DFT results

Within r2SCAN ΔSCF on r2SCAN+rVV10 geometries, a surface Cu atom (bonded to 2 H and O, and to C of the adsorbate; 0.7 Å below the adsorbate-free surface's top heavy atom) beside reacted AlEt3 (split into C4H10Al (on Cu and O) and C2H5O (with O from the slab, with no bond to the surface)) on clean (111) surface of Cu2O (adsorbate coverage of 0.81 per nm²) (remark: its lab check passed, but had no case like this; another termination may be more stable; the surface is metastable, as it has a lower form; other products may be lower; less sure for a transition metal in a compound) is found to have a core-level Cu 2p3/2 binding-energy shift (relative to the substrate's own line) of 0.61 eV, an initial-state part of the Cu 2p3/2 shift (relative to the substrate's own line) of -0.01 eV and a final-state (screening) part of the Cu 2p3/2 shift (relative to the substrate's own line) of 0.62 eV.